{"compound": "(101)-oriented alpha-cristobalite SiO2 with 4.9 Q3 Si-OH surface sites per nm²", "system": "band of the O-H stretch of weakly hydrogen-bonded OH bonded to Si (the higher in wavenumber of 2 such; 4 modes per cell) at the reacting site after the step O-MoOCl3* + H2O → O-MoOCl2(OH)* + HCl (earlier: MoOCl4 binds at O-H and loses Cl as HCl), 1.6 nm² cell", "method": "r²SCAN+rVV10", "remark": "such values missed their lab check in r2SCAN+rVV10; the product may have lower forms", "lowest harmonic frequency in the band [cm⁻¹]": 3695, "upper end of the band's harmonic frequency range [cm⁻¹]": 3772, "ν̃_harm (E ⊥ surface) [cm⁻¹]": 3709, "harmonic frequency ω as probed by a surface-parallel IR field [cm⁻¹]": 3726}
{"compound": "Br segregated at the Σ3 (111)[1-10] symmetric tilt grain boundary in fcc Cu", "system": "substituting for Cu 2.1 Å from the boundary plane, one solute atom per 0.66 nm²", "method": "DFT (r2SCAN)", "remark": "this method missed its lab check", "segregation energy relative to a substitutional site in bulk Cu (negative = favorable segregation) [eV]": 0.01}
{"compound": "monoclinic HfO2", "space_group": "P21/c", "system": "Y on Hf's site next to interstitial H, charge -1, spin 1/2, about C1 symmetry, nucleus: Hf with 7 O at 2.05 to 2.23 Å, 3.34 Å from the atom with the most spin", "method": "PBEsol on HSE06 geometries", "remark": "hardly checked against measurements for such a metal; this charge is never the stable one; the orbital term is left out, and may be large; the isotropic part lacks core polarization", "A_iso(¹⁷⁷Hf) [MHz]": 15.5, "¹⁷⁷Hf anisotropic hyperfine parameter b (A∥ = a + 2b) [MHz]": -1.10}
{"compound": "silicon (amorphous, hydrogenated, 10 at.% H, cell formula H12Si108)", "system": "reaction Si-H + HBr → Si-Br + H2 of one molecule with one Si-H bond, at one 1.5 Å bond picked for a low product, with the attacked Si bonded to 1 H and 3 Si, and the leaving H to 1 Si, at the transition state", "method": "r²SCAN+rVV10", "remark": "a learned potential made the glass", "partial charge of the attacked silicon from Bader analysis [e]": 0.11, "leaving H Bader charge [e]": -0.30, "q_Bader(Br of the molecule) [e]": -0.58, "AIM charge on the hydrogen atom being transferred [e]": 0.16}
{"compound": "chlorinated (110) surface of rutile TiO2 bearing 2.6 Cl/nm² at terminal sites and 2.6 Cl/nm² at bridging sites", "system": "etch step *TiCl2 + HF(g) → *TiCl2-F + H (on 1 O), where F is shared with Ti (HF splitting its H-F bond), at a site where one Ti atom starts bonded to O at 1.83, O at 1.84, O at 1.96, O at 2.01, Cl at 2.47, Cl at 2.50 Å, 1.15 nm² cell", "method": "ωB97M-V//r²SCAN+rVV10", "remark": "not checked against measurements; a higher saddle may lie on the way; includes the strain of a crowded layer; other bonds change too; sensitive to the slab's thickness; the product isn't quite the equation's; the saddle covers only a later part of the step; the saddle covers only part of the step", "reverse barrier [eV]": 1.28}
{"compound": "monoclinic gallium sesquioxide", "system": "Fe-on-Ga substitution neighboring a Sn-on-Ga substitution, in its lowest form at each charge", "method": "hybrid DFT (HSE06)", "remark": "the supercell may bias an open shell's anisotropy; not checked against measurements", "formation energy relative to the unstrained crystal at -1.5% hydrostatic volume strain, defect charge 0 [meV]": 183, "formation energy relative to the unstrained crystal at +1.5% hydrostatic volume strain, defect charge 0 [meV]": -180, "formation energy at -2% (001) biaxial strain relative to the unstrained crystal, q = 0 [meV]": 358, "formation energy at +2% (001) biaxial strain relative to the unstrained crystal, q = 0 [meV]": -386, "ΔEf (q = 0) at -1% strain under uniaxial stress along [100] [meV]": 31, "ΔEf (q = 0) at +1% strain under uniaxial stress along [100] [meV]": -32}
{"compound": "GaAs(110) passivated with one OH group on every outermost Ga and one H atom on every outermost As", "system": "band of the O-H stretch of OH bonded to Ga (the lower in wavenumber of 2 such; one mode per cell) at the reacting site after the step O-H* + SiMe3(NMe2) → O-SiMe3* + HNMe2, 1.4 nm² cell", "method": "rev-vdW-DF2", "remark": "the product may have lower forms", "harmonic vibrational wavenumber ν̃ [cm⁻¹]": 3592}
{"compound": "TaN", "space_group": "P-6m2", "system": "free-standing 1.56 nm diameter [2-1-10] nanowire, 52 atoms per repeat, as Ta26N26", "method": "RPBE on rescaled r²SCAN geometries", "remark": "not checked against measurements", "energy per atom relative to the bulk crystal at 0 K [eV per atom]": 0.497, "excess energy per unit nominal surface area at 0 K [J/m2]": 2.83}
{"compound": "a free-standing (010) film of 6 cation layers cut from polar orthorhombic (Pca21) ZrO2", "system": "polar axis c, with 2 HF taken up on each face per 27 Å² cell", "method": "HSE06 on r²SCAN+rVV10 geometries", "remark": "this method missed its lab check; sensitive to the arrangement of H; the k-mesh can miss a band edge", "ionization energy from the bulk VBM averaged over both surfaces [eV]": 8.77}
{"compound": "amorphous In-Ga-Zn-O (In:Ga:Zn = 3:2:1)", "system": "O atom (bonded to 1 In and 2 Ga; 3.96 Å from the defect) at interstitial H (charge +1; as a hydroxyl; nearest metals Zn at 2.3 Å, In at 2.4 Å, In at 2.6 Å, In at 2.7 Å and In at 3.5 Å)", "method": "LAK on r²SCAN geometries", "remark": "such values missed their lab check; a learned potential made the glass", "oxygen-17 quadrupolar coupling C_Q [MHz]": 4.94}
{"compound": "a-GaZnO (Ga:Zn = 1:1)", "system": "metal with a share of the trapped electrons at an O vacancy (charge 0)", "method": "HSE06 on r²SCAN geometries", "remark": "such values missed their lab check; a learned potential made the glass; some sites include a lasting rearrangement of the glass", "arithmetic mean of the unsigned ⁷¹Ga quadrupole couplings C_Q (eQV_zz/h) at 38 such gallium sites [MHz]": 23.7, "min abs(C_Q) of ⁷¹Ga for 38 sites with Ga as that atom [MHz]": 12.3, "upper end of the range of unsigned ⁷¹Ga quadrupole couplings C_Q at 38 such gallium sites [MHz]": 55.8, "site-to-site variation (1σ) in the magnitude of the ⁷¹Ga nuclear quadrupole coupling constant C_Q among 38 gallium sites [MHz]": 9.0}
{"compound": "aqueous cleavage of the Si-O bond of Si(C(CH3)3)(OH)2-OSiH3 (a cluster model of a low-k film or a silane's monolayer) by acid hydrolysis with H3O⁺", "system": "3 further explicit waters, etchant at 1 mol/L, associative path", "method": "ωB97M-V/SMD//B3LYP-D4", "remark": "this method missed its lab check; probably too high, as the hydronium must stay beside the bond", "Gibbs energy change ΔG for forming the prereaction complex from the separated reactants at 25 °C [kJ mol⁻¹]": 30.1, "free energy of TS1 with respect to the isolated reactants at 25 °C (Si–O formation with 2 H transfers) [kJ mol⁻¹]": 102.9, "relative Gibbs energy of the intermediate adduct (25 °C, separated reactants taken as zero) [kJ mol⁻¹]": 96.7, "Gibbs free energy of the product complex relative to the separated reactants at 25 °C [kJ mol⁻¹]": 49.9}
{"compound": "pristine W(110)", "system": "Cl atom (bonded to 3 W of the surface; one of 3 alike) of reacted InCl3 (split into In (on W) and 3 × Cl (on W)), coverage 0.88 per nm²", "method": "RPBE ΔSCF on r²SCAN+rVV10 geometries", "remark": "not checked against measurements; other products may be lower", "BE(Cl 2p3/2) + Φ(adsorbate-free surface) − BE(Cl 2p3/2, Cl bonded to In in InCl3 gas) [eV]": -1.52}
{"compound": "SiFI2* dissociation to SiFI* + I* over Si-terminated HfSi(210) (lattice constants b < c < a)", "method": "optB88-vdW//rev-vdW-DF2", "remark": "not checked against measurements", "ΔE of reaction with adsorbates at infinite separation [eV]": 0.04}
{"compound": "reaction Al(CH3CH(CH2)CH3)3* → Al(CH3CH(CH2)CH3)2* + CH3CH(CH2)CH3* on Al-terminated θ-CuAl2(001) precovered with 1.6 Me-amd per nm²", "system": "1.83 nm² cell, Me-amd: N,N'-dimethylacetamidinate", "method": "harmonic transition-state theory on optB88-vdW//rev-vdW-DF2", "remark": "the same calculation in rev-vdW-DF2 missed its lab check on clean surfaces' barriers; may be too fast, as any rise to the separated fragments isn't counted", "log10 kf(200 °C) in s⁻¹": 8.6, "log10 kf(300 °C) in s⁻¹": 9.2, "log10 kf(400 °C) in s⁻¹": 9.6, "base-10 logarithm of the reaction probability per incident gas molecule at 300 °C, if not blocked by the layer": 0.0}
{"compound": "amorphous Ni36Al24N40", "system": "melt-quenched, begun with parallel moments, atoms at rest, two spin channels in parallel", "method": "PBEsol + Kubo-Greenwood", "remark": "this method missed its lab check on glasses; spin mixing could raise it; the true value may be far higher, owing to localization; functionals differ widely on it; some light atoms bonded to each other; its elements have begun to separate, so it may depend on the cell's size; not fully relaxed; a learned potential made the glass", "ρ0 [uOhm cm]": 477}
{"compound": "F diffusion along the Σ3(112)[1-10] symmetric tilt GB in fcc Ir", "method": "RPBE", "remark": "the same calculation in r2SCAN missed its lab check", "energy penalty for substitutional occupancy by F relative to its most stable state there [eV]": 0.00, "energy of the F–vacancy pair on the Ir lattice sites above the F ground-state configuration there [eV]": 0.97, "energy of F in the interstitial position above its ground-state configuration there [eV]": 1.21}
{"compound": "α-PbO2-structured TiO2 with 1 Ti replaced by Pb and 2 O replaced by F in a cell of 16 formula units", "system": "lowest arrangement found, stress-free, space group P1", "method": "r²SCAN+rVV10", "remark": "not checked against measurements; the α-PbO2-type cell is partly reconstructed; the α-PbO2-type cell's phonons weren't tested", "smallest unit-cell parameter [angstrom]": 4.597, "middle value of the three lattice constants [angstrom]": 4.988, "longest cell parameter [angstrom]": 5.546, "cell volume divided by the number of formula units [Å^3]": 31.78, "largest deviation of an atom from its ideal position [angstrom]": 0.55}
{"compound": "indium gallium zinc oxide", "space_group": "P2/m", "system": "N-on-O substitution neighboring a Sn-on-In substitution, with its cations ordered, on the In site with 6 O neighbours at a mean 2.19 Å and the O site with 1 Ga + 3 In neighbours at a mean 2.15 Å, net spin 1 μB at charge +1 and 0 μB at charge 0", "method": "DD-r²SCAN", "remark": "the pair isn't bound at some charges; such values missed their lab check", "reorganization energy in charge state +1, from the optimized geometry of charge state 0 [eV]": 1.08, "Huang–Rhys S of the final charge state +1 after a vertical transition at the geometry of charge state 0": 33, "effective phonon energy ħΩ in charge state +1, along the +1/0 configuration coordinate [meV]": 28, "reorganization energy in charge state 0, from the optimized geometry of charge state +1 [eV]": 1.20, "Huang–Rhys S of the final charge state 0 after a vertical transition at the geometry of charge state +1": 34, "effective phonon energy ħΩ in charge state 0, along the +1/0 configuration coordinate [meV]": 32}
{"compound": "HfSiO4", "space_group": "I41/amd", "system": "Si on Hf's site next to Y on Hf's site, charge -2, spin 1/2, about C1 symmetry, nucleus: Y with 8 O at 2.18 to 2.39 Å, part of the defect, 3.2 Å from the atom with the most spin", "method": "r²SCAN on HSE06 geometries", "remark": "the isotropic part lacks core polarization", "⁸⁹Y isotropic hyperfine coupling constant [MHz]": -1.06, "A_dip(⁸⁹Y) (A∥ = A_iso + 2A_dip) [MHz]": -0.14}
{"compound": "iridium(IV) oxide", "space_group": "P42/mnm", "system": "vacancy-mediated Zr diffusion, on Ir's site, paired with a vacancy of Ir", "method": "optB86b-vdW on r²SCAN geometries", "remark": "not checked against measurements; a structure wasn't relaxed in its final electronic state; activation energies built on it missed their lab check", "activation energy for migration in the [001] direction [eV]": 4.74, "upper-bound activation energy for migration in three dimensions [eV]": 4.74, "E_saddle,max (solute hops) − E_min (solute–vacancy pair) [eV]": 2.60}
{"compound": "free monolayer of h-BN", "system": "one impact of a neutral 50 eV Ar atom, incident along the normal, aimed at a point 0.1 Å from the highest B atom, on a line that passes 0.10 Å from B at the top and 1.38 Å from N at the top, slab at 0 K, at the moment of the greatest force on the projectile", "method": "DFT (r2SCAN)", "remark": "not checked against measurements; one trajectory, not a mean", "relative potential energy (reference: substrate at rest, projectile far from the surface) [eV]": 21.88}
{"compound": "decomposition of adsorbed CH2N to adsorbed HCN and adsorbed H on silicon-terminated Mo3Si(110) with 17.7 preadsorbed silicon atoms per square nanometer", "system": "1.35 nm² cell", "method": "RPBE//rev-vdW-DF2", "remark": "the surface itself rearranges; the layer rearranges into a higher form than its reference, and a lower one may exist; the search may have missed a lower arrangement of the layer", "reaction barrier measured from the adsorbed reactant [eV]": 1.44}
{"compound": "the first transition state in the aqueous cleavage of the Si-H bond of SiH(GeH3)2-H (a cluster model of SiGe) by HF2⁻ with NH4⁺", "system": "3 further explicit waters, etchant at 1 mol/L, its parts already together, associative path; at this point: Si-F forms and 2 H transfers", "method": "ωB97M-V/SMD//B3LYP-D4", "Wiberg bond order between the central Si and the leaving H": 0.93, "IAO atomic charge at the Si centre [e]": 0.47, "IAO partial charge of the leaving hydrogen atom [e]": -0.15, "Si-F Wiberg bond order (forming bond)": 0.18}